{"compound": "Ra2SrCd6As6", "space_group": "No. 162", "method": "r2SCAN", "mean atomic volume [Å3/atom]": 28}
{"compound": "Sc3PdAl3Si2", "space_group": "No. 189", "method": "PET-OMAD-S (machine-learned potential)", "mean atomic volume [Å3/atom]": 17}
{"compound": "TiNbMnRu", "space_group": "No. 216", "method": "r²SCAN+rVV10", "mean atomic volume [Å3/atom]": 14}
{"compound": "Pb7Sn2", "space_group": "No. 162", "method": "LAK", "mean atomic volume [Å3/atom]": 34}
{"compound": "Mg12S10TeSe", "space_group": "No. 5", "method": "PET-OMAD-S (machine-learned potential)", "mean atomic volume [Å3/atom]": 24}
{"compound": "Sb3AsP12", "space_group": "No. 160", "method": "rev-vdW-DF2", "mean atomic volume [Å3/atom]": 21}
{"compound": "ordered Hf0.25Zr0.25Ti0.5Te2", "space_group": "No. 12", "method": "rev-vdW-DF2", "mean atomic volume [Å3/atom]": 28}
{"compound": "KCdSbCl6", "space_group": "No. 149", "method": "MACE-MPA-0 (machine-learned potential)", "mean atomic volume [Å3/atom]": 33}